Computed values

Task: estimate the r2SCAN+rVV10 result for VTe2 (vanadium ditelluride) in Pnnm.
Answer: maximum local magnetic moment 2.40 μ_B, magnetisation μ0M 0.00 T and energy by which FM order is favored over the best competing order -19 meV per magnetic atom